Formula; Symmetry; Theory; Theoretical band-gap energy [eV]
LaTaO4 (lanthanum orthotantalate); P-4m2; HSE; 3.55